When the complex formed by a F-on-O substitution and a Fe-on-Ga substitution in beta-Ga2O3 (charge 0, spin 2, on the O site with 3 Ga at a mean 1.91 Å and the Ga site with 6 O at a mean 2.00 Å, about C1 symmetry, nucleus: Fe with 5 O at 1.98 to 2.19 Å and 1 F at 2.26 Å, part of the defect and with the most spin) is calculated with DD-PBE0 on HSE06 geometries, the net unpaired spin inside the atomic Voronoi polyhedron is 3.705 electrons.

We ran TASK on oxygen vacancy with incorporated chlorine near the interface between amorphous HfO2 and the amorphous SiO2 beneath it (0.3 Å into the a-HfO2 from interface 1) (remark: one site in one model; shallow levels aren't counted) and found that its thermodynamically stable charge state with EF at the valence band maximum of amorphous HfO2 is 1 e and its stable charge q with the Fermi energy at the amorphous HfO2 conduction-band edge is -1 e.

When flat-constrained layered hexagonal ZnO with 2.08% S substitution on the anion sublattice (no external stress, supercell composition Zn48O47S) is calculated with DFT (r2SCAN) (remark: not checked against measurements), the lattice parameter a is 3.427 Å and the c-axis lattice constant is 4.509 Å.

When the complex formed by a N-on-O substitution and a Li interstitial in baddeleyite-type HfO2 (charge +1, spin 1/2, on the O site with 3 Hf at a mean 2.08 Å, about C1 symmetry, nucleus: O with 3 Hf at 2.03 to 2.16 Å, 2.86 Å from the atom with the most spin) is calculated with r²SCAN on HSE06 geometries (remark: this charge is never the stable one), the nuclear quadrupole coupling constant of ¹⁷O is 0.73 MHz and the net unpaired spin inside the atomic Voronoi polyhedron is 0.025 electrons.

We ran harmonic transition-state theory on optB88-vdW//rev-vdW-DF2 on IrF* dissociation to Ir* and F* on Ir(111) at a preadsorbed Si coverage of 16.5 nm⁻² (in-plane cell area 1.03 nm²) (remark: the same calculation in rev-vdW-DF2 missed its lab check on clean surfaces' barriers; the surface itself rearranges; the layer rearranges into a lower form than its reference; the layer has a lower arrangement that the search missed; counts from the reactant's rearranged layer; the top may be too high, as its layer is in a higher form than the reactant's; the layer is metastable) and found that its log10(kf/s⁻¹) at 200 °C is 9.8, its log10(kf/s⁻¹) at 300 °C is 10.3 and its log10(kf/s⁻¹) at 400 °C is 10.6.

We ran RPBE//rev-vdW-DF2 on SiH3N(CH3)2* → SiH2N(CH3)2* + H* over Si-terminated CoSi2(111) in the presence of 0.7 iPr-DAD per nm² (1.49 nm² cell, iPr-dad: 1,4-diisopropyl-1,4-diazabutadiene) (remark: any barrier to entering the layer is left out; the saddle is mainly another motion than the bond's breaking) and found that its TS energy vs. gas-phase reactant is 0.75 eV.

When gaseous VO(OH) (name: hydroxooxovanadium) is calculated with binary-encounter-Bethe (BEB) theory on G0W0 levels//ωB97X-D3(BJ) (remark: not checked against measurements), the maximum total ionisation cross section by electron impact is 8.07 Å² and the electron energy at the peak of the ionisation cross section is 90 eV.

We ran DD-PBE0 on HSE06 geometries on the complex formed by a Ge-on-Al substitution and a Hf-on-Al substitution in alpha-Al2O3 (#167) (charge +1, spin 1/2, about C3 symmetry, nucleus: Al with 6 O at 1.83 to 2.05 Å, 2.92 Å from the atom with the most spin, mean of 3 alike) (remark: this charge is never the stable one) and found that its net unpaired spin inside the atomic Voronoi polyhedron is -0.001 electrons.

We ran rev-vdW-DF2 on the reaction Si2H6* → 2 SiH3* on Co/Si-terminated CoSi(100) precovered with 1.9 (Cp) per nm² (in-plane cell area 1.56 nm²) (remark: this method missed its lab check on clean surfaces' barriers) and found that its activation energy of the reverse reaction from the separately adsorbed products is 0.92 eV and its TS energy vs. gas-phase reactant is -1.76 eV.

We ran HSE06-D3(BJ)//r²SCAN+rVV10 with a ωB97M-V cluster correction on the etch step (*Si)Si(OH)3 + H2O(g) → *SiH + Si(OH)4(g) (H2O breaking the last Si-Si back bond; once the site has reacted with 2 H2O) on Si(110) with a monolayer of H (one on each outermost Si atom) (simulation cell of 1.25 nm²) (remark: r2SCAN+rVV10 missed its lab check on barriers) and found that its energy barrier from the adsorbed reactants to the transition state is 1.17 eV and its barrier height relative to the separated reactants is 0.71 eV.

We ran RPBE//rev-vdW-DF2 on the reaction Al(acac)(CH3)2* → Al(acac)(CH3)* + CH3* on Al-terminated Ni2Al3(10-11) (acac: acetylacetonate) (remark: this method puts whole depositions too far uphill) and found that its reaction energy relative to isolated adsorbed species, without coadsorbate interactions is -0.52 eV.

When Zr-doped rock-salt MgO (1 Zr replacing Mg, 1 Mg vacancy, 16 formula units) (minimum-energy arrangement found, unstressed, SG I4/mmm, axes of the pseudocubic cell labeled a ≤ b ≤ c, single domain, T = 0 K, fixed strain) is calculated with DFT (LDA) (remark: the same calculation in r2SCAN+rVV10 missed its lab check; r2SCAN+rVV10 misses the rise in permittivity seen in real (Be,Mg)O films), the mean zero-frequency dielectric permittivity ε(0) is 11.3, the static relative permittivity along the a axis is 11.2, the static εr along b is 11.2 and the c-axis static κ is 11.5.

We ran HSE06 on r²SCAN geometries on an O atom (bonded to 3 Ga; 3.05 Å from the defect) at an O vacancy with one H 2.0 Å away (charge -1; as H on metal; the missing O was bonded to 2 Ga and 2 Zn; the metals nearest to the vacant site are Ga at 1.5 Å, Zn at 1.6 Å, Ga at 2.0 Å, Zn at 2.7 Å and Zn at 2.8 Å) in amorphous oxide of Ga and Zn in the atomic ratio 2:1 (remark: such values missed their lab check; a learned potential made the glass; metals trap two of the electrons) and found that its ¹⁷O quadrupole coupling C_Q (eQV_zz/h) is 6.04 MHz.

We ran r²SCAN-D4/SMD//B3LYP-D4 on the aqueous oxidation of the Ge-Si bond of GeH2-Si on an edge of a ten-atom cage cut from silicon and capped with H, as on a (100) face, with Si elsewhere (a cluster model of SiGe) by peracetic acid (3 further explicit waters, etchant at 1 mol/L, multistep oxidation) (remark: this method missed its lab check) and found that its ΔG(separated reactants → reactant complex) at 25 °C is 25.3 kJ/mol, its first transition-state free energy referenced to the reactants at infinite separation (silicon–oxygen bond formation, 25 °C) is 91.8 kJ/mol, its Gibbs energy change on forming the intermediate (bond not yet broken) from the isolated reactants at 25 °C is 89.0 kJ/mol, its Gibbs energy of the second transition state relative to the separated reactants (Ge-O forms, Ge-Si breaks, O-O breaks and H transfer, 25 °C) is 81.2 kJ/mol and its ΔGPC relative to isolated reactants (T = 25 °C) is -362.5 kJ/mol.

When the complex formed by antisite C on the Si sublattice and a F-on-C substitution in 4H-SiC (4H polytype, charge 0, spin 1/2, on the hexagonal site of Si and the quasi-cubic site of C, about Cs symmetry, nucleus: Si with 4 C at 1.88 to 1.91 Å, 2.8 Å from the atom with the most spin, mean of 2 alike) is calculated with hybrid DFT (HSE06) (remark: the isotropic part lacks core polarization), the smallest-magnitude principal value of the ²⁹Si hyperfine tensor is -20.7 MHz, the intermediate-magnitude principal value of the ²⁹Si hyperfine tensor is -21.2 MHz and the ²⁹Si A-tensor eigenvalue of greatest magnitude is -26.6 MHz.

When an O atom (bonded to 4 In; 2.41 Å from the defect) at interstitial H (charge +1; as a hydroxyl; nearest metals Ga at 2.2 Å, Ga at 2.5 Å, In at 2.7 Å, In at 2.8 Å and Ga at 2.8 Å) in amorphous In-Ga oxide (In:Ga = 2:1) is calculated with LAK on r²SCAN geometries (remark: such values missed their lab check; a learned potential made the glass), the ¹⁷O quadrupole coupling C_Q (eQV_zz/h) is 2.45 MHz.

We ran r²SCAN+rVV10 on rev-vdW-DF2 geometries on an ordered monolayer of the carboxylic acid C12H24O3 (R-COOH → RCOO* + ½ H2, R = 11-hydroxyundecyl) on bare TiN(100) (4.48 molecules per nm², 2 per cell) (remark: this kind of calculation missed its lab check; such changes were mostly too negative) and found that its WF shift vs. uncoated substrate is 0.20 eV.

We ran DFT (r2SCAN) on an In atom (neighbours O at 2.07, 2.12, 2.20 and 2.23 Å; H at 1.78 Å; nearest metal Ga at 3.02 Å; 1.78 Å from the defect) at an O vacancy with one H 2.6 Å away (charge -1; as H on metal; the missing O was bonded to 3 In; the metals nearest to the vacant site are In at 1.5 Å, In at 2.0 Å, In at 2.3 Å, Ga at 3.1 Å and Zn at 3.2 Å) in amorphous indium gallium zinc oxide with an atomic ratio of In:Ga:Zn = 2:3:1 (remark: such values missed their lab check, which had only other elements; a learned potential made the glass; metals trap two of the electrons, and in HSE06 such forms are almost never as stable as charge +1) and found that its ¹¹⁵In nuclear quadrupole coupling constant (C_Q) is -339 MHz and its electric field gradient asymmetry parameter is 0.47.

We ran LAK on r²SCAN geometries on an O atom (bonded to 2 In and 1 Ga; 3.19 Å from the defect) at an O vacancy with one H 2.1 Å away (charge -1; as H on metal; the missing O was bonded to 1 In, 1 Ga and 1 Zn; the metals nearest to the vacant site are Zn at 1.5 Å, Ga at 1.6 Å, In at 2.4 Å, Ga at 3.1 Å and Zn at 3.3 Å) in amorphous indium gallium zinc oxide with an atomic ratio of In:Ga:Zn = 1:3:2 (remark: such values missed their lab check; a learned potential made the glass; the structure isn't a minimum in HSE06; metals trap two of the electrons, and in HSE06 such forms are almost never as stable as charge +1) and found that its ¹⁷O quadrupole coupling C_Q (eQV_zz/h) is 4.72 MHz.

When the recoil ejection of Ta from the surface of bare cubic TaN(100) (T = 0 K, cell area A = 0.77 nm², E_recoil = 9.477 eV, outward and ⊥ surface, Ta bound to 5 substrate N atoms, height −0.35 Å relative to the topmost atom, single trajectory) is calculated with r²SCAN molecular dynamics, the restoring force F acting on the recoiling Ta atom at 16.41 fs is 2.85 eV/Å, the restoring force F acting on the recoiling Ta atom at 36.06 fs is 2.86 eV/Å, the restoring force F acting on the recoiling Ta atom at 55.71 fs is 4.62 eV/Å, the restoring force F acting on the recoiling Ta atom at 78.17 fs is 3.57 eV/Å, the restoring force F acting on the recoiling Ta atom at 109.04 fs is 1.76 eV/Å and the restoring force F acting on the recoiling Ta atom at 151.15 fs is 0.98 eV/Å.

We ran r²SCAN+rVV10 on a gain peak (mostly the bend of CH bonded to two C and Hf) in the infrared difference spectrum (after less before, reacting groups only, field normal to the surface, 20 cm-1 line width) of the step O-H* + HfCp2Cl2 → O-Hf(C5H5)2Cl* + HCl on α-cristobalite SiO2(101) with 4.9 single silanols per nm² (1.6 nm² cell) (remark: not checked against measurements; the product may have lower forms) and found that its increase in infrared intensity per cell (equivalent single line of the same height) is 2.7 km/mol.

When a lone Zn adatom at a square-microfaceted A step on Hf(0001) is calculated with r²SCAN+rVV10 (remark: this method missed its lab check on barriers; the program warned about an electronic state; the slab's magnetism may be an artefact), the step-down diffusion barrier via the hopping mechanism, relative to the upper-edge site is 0.630 eV and the ESB for a descending hop (descent transition state relative to terrace transition state) is 0.566 eV.

When the pre-reactive complex in the gas-phase reaction of ReF6 with HN(CH3)2 forming Re(N(CH3)2)F5 and HF (doublet state) is calculated with ωB97M-V//ωB97X-D3(BJ) (remark: not checked against measurements; strong spin-orbit coupling is left out), the ΔH_298 with respect to the isolated reactants is -84.0 kJ/mol.

We ran DFT (r2SCAN) on a Ru-on-In substitution in zinc-blende InP (#216) (net spin moment: 0 μB for charge +1, 1 μB for charge 0) and found that its configuration coordinate displacement ΔQ for the +1/0 transition is 2.33 amu^½ Å and its maximum displacement of any atom between the q = +1 and q = 0 geometries is 0.12 Å.